Q: What does MACE-MPA-0 (machine-learned potential) give for IrHfLiGe (space group F-43m)?
A: The energy of formation is -0.74 eV per atom.

Q: What does PET-OMAD-S (machine-learned potential) give for Tl3K2RbI6 (space group C2/m)?
A: The energy of formation is -1.14 eV per atom.

Q: What does PET-MAD-S 1.6 (machine-learned potential) give for C7Si5 (space group Pm)?
A: The energy of formation is 0.48 eV per atom.

Task: estimate the LDA+SOC result for Pd2Pt5In (space group I4/mmm).
Answer: energy of formation -0.18 eV per atom

Q: What does MS-B86bl give for U2KTe6 (space group Immm) (remark: doubtful: it includes the strain energy of another functional's geometry)?
A: The energy of formation is -0.61 eV per atom.

Task: estimate the optB88-vdW result for Ga7Ti (space group Fm-3m).
Answer: energy of formation -0.06 eV per atom

Q: What does PBEsol give for Ge8S3Se4Te (space group P4/mmm)?
A: The energy of formation is -0.20 eV per atom.

Q: What does BEEF-vdW give for Pb2HfCaO6 (space group F-43m) (remark: doubtful: it includes the strain energy of another functional's geometry)?
A: The energy of formation is -2.07 eV per atom.

Task: estimate the HSE06 result for HgCdMg2SeTe3 (space group Pm).
Answer: energy of formation -0.77 eV per atom

Q: What does BLYP give for Y4AgAuZn2 (space group Pmm2) (remark: doubtful: it includes the strain energy of another functional's geometry)?
A: The energy of formation is -0.54 eV per atom.

Q: What does LAK give for Mo3Ta2C2N3 (space group P3m1) (remark: doubtful: it includes the strain energy of another functional's geometry)?
A: The energy of formation is -0.57 eV per atom.

Task: estimate the PET-OMat-S (machine-learned potential) result for ZnPtTaLi (space group F-43m).
Answer: energy of formation -0.45 eV per atom

Q: What does PBEsol give for AgCsBr2F (space group I4/mmm)?
A: The energy of formation is -1.29 eV per atom.

Q: What does mBEEF give for HfSe3 (space group Cmcm) (remark: doubtful: it includes the strain energy of another functional's geometry)?
A: The energy of formation is -1.02 eV per atom.

Q: What does LDA give for SbSe2 (space group P-3m1) (remark: doubtful: it includes the strain energy of another functional's geometry)?
A: The energy of formation is -0.14 eV per atom.

Q: What does optB88-vdW give for In2CuPd3 (space group P3m1) (remark: doubtful: it includes the strain energy of another functional's geometry)?
A: The energy of formation is -0.06 eV per atom.

Task: estimate the HSE06 result for TaV5 (space group P-62m) (remark: doubtful: it includes the strain energy of another functional's geometry).
Answer: energy of formation 0.31 eV per atom

Q: What does WC give for In2Se (space group C2/m) (remark: doubtful: it includes the strain energy of another functional's geometry)?
A: The energy of formation is -0.32 eV per atom.

Q: What does r2SCAN give for TaTiHf2O8 (space group C2/m)?
A: The energy of formation is -3.52 eV per atom.

Task: estimate the LDA result for Zr3VSe8 (space group R-3m) (remark: doubtful: it includes the strain energy of another functional's geometry).
Answer: energy of formation -1.08 eV per atom

Q: What does MACE-MPA-0 (machine-learned potential) give for RhRuMnGe (space group F-43m)?
A: The energy of formation is -0.37 eV per atom.

Task: estimate the PBEsol result for Cu7Mn (space group I4/mmm).
Answer: energy of formation 0.08 eV per atom

Task: estimate the MACE-MPA-0 (machine-learned potential) result for KLiTlAs (space group R3m).
Answer: energy of formation -0.41 eV per atom

Task: estimate the PBEsol result for AuAs3O8 (space group C2/m).
Answer: energy of formation -0.94 eV per atom

Task: estimate the r2SCAN result for Y2Ti6N (space group P-3m1).
Answer: energy of formation -0.31 eV per atom

Q: What does r2SCAN give for Au2PtLu3 (space group P4/mmm)?
A: The energy of formation is -1.07 eV per atom.

Q: What does HSE06 give for Mg4AgAl3 (space group P4/mmm)?
A: The energy of formation is -0.04 eV per atom.

Q: What does r2SCAN give for Ti2WSiC4 (space group P3m1)?
A: The energy of formation is -0.08 eV per atom.

Task: estimate the OFR2 result for Pt3ScGe (space group P4mm).
Answer: energy of formation -0.83 eV per atom

Q: What does MS-PBEl give for SnPb5S5Se (space group Pm)?
A: The energy of formation is -0.43 eV per atom.

Task: estimate the SevenNet-0 (machine-learned potential) result for Cu6Rh2Mn (space group C2/m).
Answer: energy of formation 0.00 eV per atom

Task: estimate the PET-OMat-S (machine-learned potential) result for Ni3IrGe2Si2 (space group Pm).
Answer: energy of formation -0.41 eV per atom